According to r²SCAN, tetragonal NbIr3Al2 (P4/mmm) has a formation energy of -1.0 eV per atom. At the HSE06+D3(BJ) level, Te2SbAsCl2 (Cm) (remark: without LO-TO splitting) shows a highest zone-center phonon frequency of 257 cm⁻¹. At the r²SCAN level, orthorhombic AlAsO4 (C2221) shows a mean electron effective mass of 0.53 electron masses. According to PET-OMAD-S (machine-learned potential), HfRuGe (P-6m2) (on the lattice of NbRuGe) has a shear modulus (Hill average) of 68.35 GPa, a Young's modulus (Hill average) of 186.8 GPa, an elastic constant C11 of 371.1 GPa, an elastic constant C12 of 225.4 GPa, an elastic constant C13 of 146.7 GPa and an elastic constant C33 of 341.2 GPa.